First-principles data

According to EAM (force field), MoW₆ [I4/mmm, tetragonal] has a bulk modulus of 299 GPa. At the PBEsol level, NiCu₃Ru₂W₂ [Fmmm, orthorhombic] shows a bulk modulus of 258 GPa. According to PBEsol, ScNa₂SbSeS₃ [Pm, monoclinic] has a bulk modulus of 48 GPa. According to PET-OMat-S (machine-learned potential), RhTa₄Zr₄ [I4/mmm, tetragonal] has a bulk modulus of 134 GPa. According to PET-MAD-S 1.6 (machine-learned potential), MgHf4Zn5 [P4/mmm] (remark: doubtful: it relaxed to a cell whose proportions differ from the given one's by over 8%) has a bulk modulus of 98 GPa. According to PBEsol, Ti3RhPt2 [P4/mmm] has a bulk modulus of 215 GPa. According to PBEsol, Ti₂HfC₂N [P3m1, trigonal] has a bulk modulus of 265 GPa. According to r2SCAN, Po₃Se [Im3̄m, cubic] has a bulk modulus of 54 GPa. At the rigid-ion Morse (force field) level, ZnSi2O5 [Cmcm] (remark: doubtful: it relaxed to a cell whose proportions differ from the given one's by over 8%) shows a bulk modulus of 154 GPa. At the r2SCAN level, PdLi₂Au₄ [Immm, orthorhombic] shows a bulk modulus of 107 GPa. According to PET-OMat-S (machine-learned potential), Cu₉Ag₂AlNi₃ [Cm, monoclinic] has a bulk modulus of 139 GPa. According to r2SCAN, Ga₂NiLu [Cmcm, orthorhombic] has a bulk modulus of 112 GPa. At the SevenNet-0 (machine-learned potential) level, Sc3Rh2Pt [P4/mmm] shows a bulk modulus of 155 GPa. At the EAM (force field) level, AlAg₂Pd₂ [I4/mmm, tetragonal] (remark: doubtful: it relaxed to a cell whose proportions differ from the given one's by over 8%) shows a bulk modulus of 126 GPa. According to PBEsol, ordered GeHf₀.₅Ti₀.₅O₃ [R3m, rhombohedral] has a bulk modulus of 127 GPa. According to PBEsol, Ag₄Au [R3̄m, rhombohedral] has a bulk modulus of 131 GPa.